Computed values

CaZn4 (space group No. 139) | r²SCAN | plasma energy 7.4 eV | root mean square Fermi speed 0.90 ×10⁶ m/s | states of both spins at Fermi level 0.47 per eV per atom | electron phonon coupling lambda 0.57 | transport electron phonon coupling 0.57 | phonon energy below which half of the transport coupling lies 10 meV
SrPd5 (space group No. 191) | r²SCAN | plasma energy (a) 4.3 eV | plasma energy (c) 5.4 eV
ErPd3S4 (space group Pm-3n) | r²SCAN | plasma energy 2.6 eV | root mean square Fermi speed 0.28 ×10⁶ m/s | states of both spins at Fermi level 0.58 per eV per atom | electron phonon coupling lambda 0.61 | transport electron phonon coupling 0.68 | phonon energy below which half of the transport coupling lies 10 meV
Ti3SiO (space group No. 63) | r²SCAN | plasma energy 3.1 eV | root mean square Fermi speed 0.36 ×10⁶ m/s | coupling weighted logarithmic mean phonon energy 30 meV | coupling weighted root mean square phonon energy 36 meV | lambda times mean square phonon energy 330 meV² | phonon energy below which half of lambda lies 30 meV
Sc3MgZn4 (space group No. 139) | r²SCAN | plasma energy 3.5 eV | root mean square Fermi speed 0.46 ×10⁶ m/s | states of both spins at Fermi level 0.39 per eV per atom | electron phonon coupling lambda 0.27 | transport electron phonon coupling 0.28 | phonon energy below which half of the transport coupling lies 15 meV
HfTi2N (space group No. 65) | r²SCAN | plasma energy 3.6 eV | root mean square Fermi speed 0.44 ×10⁶ m/s | coupling weighted logarithmic mean phonon energy 26 meV | coupling weighted root mean square phonon energy 37 meV | lambda times mean square phonon energy 320 meV² | phonon energy below which half of lambda lies 28 meV
HoPtAs (space group No. 194) | r²SCAN | plasma energy 3.1 eV | root mean square Fermi speed 0.59 ×10⁶ m/s | coupling weighted logarithmic mean phonon energy 8.6 meV | coupling weighted root mean square phonon energy 12 meV | lambda times mean square phonon energy 48 meV² | phonon energy below which half of lambda lies 9.4 meV
ZrTa2N (space group No. 129) | PBEsol + SOC | plasma energy 4.3 eV | root mean square Fermi speed 0.41 ×10⁶ m/s | coupling weighted logarithmic mean phonon energy 16 meV | coupling weighted root mean square phonon energy 23 meV | lambda times mean square phonon energy 260 meV² | phonon energy below which half of lambda lies 15 meV